crystal & space group & functional & remark & formation energy per atom [eV/atom] & experimental value \\
\hline
Cd3GaN & Pm-3m & DFT (PBEsol) & - & 0.5 & - \\
normal spinel magnesium aluminate & - & DFT-LDA & doubtful: it includes the strain energy of another functional's geometry & -3.3 & formation enthalpy -2315 kJ/mol (cubic) \\
CoNiF4 & Cmmm & DFT (PBEsol) & doubtful: it includes the strain energy of another functional's geometry & -1.6 & - \\
hexagonal Ni2In & P63/mmc & AM05 & - & 0.0 & - \\